Computed values

Gold at the niobium position (5-fold site) in Ba₂Nb₅O₉ in P4/mmm (1/10 substitution) was studied in PET-OMat-S (machine-learned potential), where its substitution energy equals 3.9 eV.
Within r2SCAN, Y₂Ti₂Ga₂B in C2/m is found to have a density of states within about 0.4 eV of the Fermi level of 0.803 states/eV per atom, a shear modulus (Hill average) of 46.00 GPa, a Young's modulus (Hill average) of 117.1 GPa, a Poisson's ratio (Hill average) of 0.273, a longitudinal speed of sound in a polycrystal of 5.417 km/s and a transverse speed of sound in a polycrystal of 3.029 km/s.
Within AM05, hafnium at the titanium position (14-fold site) in Ti₅Si₄ in P4₁2₁2 (1/20 substitution) (remark: doubtful: it includes the strain energy of another functional's geometry) is found to have a substitution energy of 0.5 eV.
The (100) face of ZrTaAg in P4/nmm (slab thickness = 8.5 Å) was studied in r²SCAN+rVV10 (remark: doubtful: it includes the strain energy of another functional's geometry), where its surface energy equals 2.2 J/m².
Within HISS+SOC, the (100) surface of MgSbSe2Br in C2/m (13.0 Å film) is found to have a calculated band gap of 1.9 eV.
Cr substituting for W in Ta2WMn in Fm-3m (25% Cr) was studied in GAM, where its density of states within about 0.4 eV of the Fermi level equals 0.750 states/eV per atom.
MnPdS₂ in R3̄m was studied in MACE-MPA-0 (machine-learned potential), where its shear modulus (Hill average) equals 28.64 GPa, its Young's modulus (Hill average) equals 77.10 GPa, its elastic constant C11 equals 100.3 GPa, its elastic constant C12 equals 40.63 GPa, its elastic constant C13 equals 72.93 GPa and its elastic constant C33 equals 293.4 GPa.
Within MS-PBEl, a neutral germanium vacancy defect (next to 1 C) in Ge₄Si₃C₃ in Cm (30-atom supercell, referenced to the pure elements) (remark: doubtful: the cell's symmetry or starting geometry may have kept it from a lower structure) is found to have a formation energy of 0.4 eV.
Mg₂Ge₂Se₂STe₃ in Cm was studied in MACE-MPA-0 (machine-learned potential), where its formation energy equals -0.4 eV per atom.
Within HSE06, magnesium at the aluminum position in Pt₃Al in P4/mbm (1/8 substitution) is found to have a density of states within about 0.4 eV of the Fermi level of 0.424 states/eV per atom.
Within HISS, dicalcium cuprate in Immm is found to have a density of states within about 0.4 eV of the Fermi level of 0.085 states/eV per atom.
The (110) face of Zr₂MoCu in P4/mmm (slab thickness = 9.4 Å) was studied in r2SCAN, where its work function equals 4.2 eV.